Computed values

When K$_2$MnAs$_2$O$_7$ (P$\bar{4}$2$_1$m, tetragonal) is calculated with r2SCAN+U, the calculated minimum direct energy gap is 2.83 eV and the calculated electronic band gap E$_g$ with SOC included is 2.78 eV.